Crystal  Symmetry  System  Functional  Remark  Result
gallium zinc oxide (amorphous, 1 Ga per 2 Zn)  -  O atom (neighbours Ga at 1.81 Å (which has 4 O), Zn at 1.92 Å (4 O), Zn at 1.94 Å (4 O)), undefected host, quenched structure no. 1, broadening width 1 eV, energies corrected to reproduce the experimental peak in ZnO  LAK with a full core hole on r2SCAN geometries  such values missed their lab check; a learned potential made the glass  photon energy at which the O K-edge absorption cross section first reaches 0.25 Mb 532.18 eV; centre of gravity of the oxygen K-edge X-ray absorption spectrum over 528–548 eV 538.86 eV; energy position of peak 1 of 4 in the O K-edge X-ray absorption near-edge structure 534.0 eV; O K-edge photoabsorption peak location (no. 2 of 4) 535.2 eV; E$_{peak}$ (O K-edge absorption, peak 3 of 4) 537.1 eV; position of the 4th of 4 absorption peaks at the O K edge 542.2 eV
O vacancy with added NH near the interface of amorphous Al2O3 on ZnO(11-20)  -  0.5 Å from interface 1 on the amorphous Al$_2$O$_3$ side  DFT-HSE06  one site in one model; a metastable level; the passivant doesn't stay bonded at the defect; its depth differs with its charge; this method missed its lab check  +2/+1 trap level above the ZnO valence band edge 1.66 eV
GaAs  -  Ga-site Os (Os$_{Ga}$), charge 0, spin 1/2, about C3v symmetry, nucleus: As with 1 Os at 2.40 Å and 3 Ga at 2.46 Å, 2.4 Å from the atom with the most spin  PBEsol on HSE06 geometries  sensitive to the k-mesh  eQV_zz/h at the ⁷⁵As nucleus -48.2 MHz; Voronoi atomic spin population ρ 0.081 electrons
Al$_3$Ir  P6$_3$/mmc  free-standing (11-20) nanofilm (thickness 0.85 nm), 4-monolayer film, J ∥ [1-100], 300 K  PBEsol + non-self-consistent spin-orbit coupling on rescaled r2SCAN geometries  not checked against measurements  width-normalized ballistic conductance 4.56 G₀/nm; specific ballistic conductance G$_b$/A 0.414 ×10¹⁵ S/m²; ballistic G/A as a fraction of the bulk value 1.59; σ/σ$_{bulk}$ (same constant τ) 1.45
non-crystalline In–Ga–Zn oxide with [In]:[Ga]:[Zn] = 2:1:2  -  O atom (bonded to 3 In and 1 Zn; 3.82 Å from the defect) at interstitial H (charge +1; as a hydroxyl; nearest metals Zn at 2.4 Å, Zn at 2.4 Å, In at 2.5 Å, In at 2.6 Å and Ga at 2.7 Å)  DFT-r2SCAN  such values missed their lab check; a learned potential made the glass  NQCC C_Q for ¹⁷O -1.81 MHz; EFG asymmetry parameter η 0.62
monoclinic ZrO$_2$  -  Zr-site Zn (Zn$_{Zr}$), charge -1, spin 1/2, about C1 symmetry, nucleus: O with 3 Zr at 2.07 to 2.18 Å, 2.39 Å from the atom with the most spin  DFT-HSE06  this charge is never the stable one  p-orbital spin population in the atom's PAW sphere 0.143 electrons
non-crystalline In–Ga–Zn oxide with [In]:[Ga]:[Zn] = 10:1:1  -  O atom (neighbours In at 2.16 Å (which has 5 O), In at 2.30 Å (6 O), In at 2.30 Å (4 O), In at 2.40 Å (5 O), In at 2.48 Å (5 O); 2.68 Å from the defect) at an O vacancy holding one H (charge 0; as H on metal; the missing O was bonded to 2 In and 1 Ga; nearest metals Ga at 2.1 Å, In at 2.4 Å, In at 2.8 Å, In at 3.2 Å and In at 3.5 Å)  HSE06 on r2SCAN geometries  not checked against measurements; a learned potential made the glass; it may ionize in a larger cell; this form is never the stable one in HSE06  ¹⁷O Fermi contact term -54.7 MHz; principal value of A(¹⁷O) with the smallest magnitude -46.0 MHz; ¹⁷O HFC tensor principal value of intermediate magnitude -46.3 MHz; principal value of A(¹⁷O) with the largest magnitude -71.8 MHz
indium gallium oxide (amorphous, 1 In per 2 Ga)  -  O atom (bonded to 1 In and 2 Ga; 3.17 Å from the defect) at an O vacancy (charge +2; the missing O was bonded to 2 Ga; nearest metals Ga at 2.2 Å, Ga at 2.7 Å, Ga at 2.9 Å, In at 3.4 Å and In at 3.5 Å)  HSE06 on r2SCAN geometries  such values missed their lab check; a learned potential made the glass  NQCC C_Q for ¹⁷O 5.26 MHz